First-principles data

According to HSE06 on r2SCAN geometries, an O atom (of a hydroxyl; neighbours Zn at 2.05 Å (which has 5 O), Zn at 2.08 Å (5 O), In at 2.34 Å (5 O); H at 0.973 Å; 0.97 Å from the defect) at interstitial H (charge +1; as a hydroxyl; nearest metals Zn at 2.5 Å, Zn at 2.6 Å, In at 2.7 Å, Zn at 2.9 Å and Zn at 3.0 Å) in melt-quenched amorphous InGaZnO4 (quench rate 3 K/ps) (remark: such values missed their lab check; a learned potential made the glass) has an oxygen-17 quadrupolar coupling C_Q of -6.48 MHz and a ηQ of 0.56.

At the r²SCAN level, an O atom (bonded to 2 In and 1 Zn at 1.94 to 2.18 Å) in a-In–Ga–Zn–O with cation ratio In:Ga:Zn = 2:1:1 (quenched structure 5, no defects) (remark: such values missed their lab check; a learned potential made the glass; the sign means little, as η is near 1) shows an oxygen-17 quadrupolar coupling C_Q of 5.16 MHz and a ηQ of 0.98.